## Hg3Mg3Se5S (Cm, No. 8)
DFT-PBE results
ΔH_mix relative to MgHgS2 (R3m) and MgHgSe2 (R3m): 8.359 meV/atom
mh* (harmonic average over directions): 0.145 mₑ